{"compound": "VTa2B6", "space_group": "R-3m", "method": "RPBE", "remark": "doubtful: it includes the strain energy of another functional's geometry", "mixing enthalpy with respect to P6/mmm TaB2 and P6/mmm VB2 [meV per atom]": 6.204}
{"compound": "V2TaB6", "space_group": "R-3m", "method": "rev-vdW-DF2", "remark": "doubtful: it includes the strain energy of another functional's geometry", "mixing enthalpy with respect to P6/mmm TaB2 and P6/mmm VB2 [meV per atom]": 15.81}